We ran HISS on a near-interface O vacancy with incorporated NH in model 2 of the a-SiO2/a-InGaZnO4 stack (1.3 Å deep in a-InGaZnO4, measured from interface 2) (remark: one site in one model; the passivant doesn't stay bonded at the defect; includes a wider rearrangement of the stack; an unsure charge correction; its depth differs with its charge; the same calculation in HSE06 missed its lab check) and found that its transition level above valence band of amorphous InGaZnO4 (+4/+2) is 1.82 eV.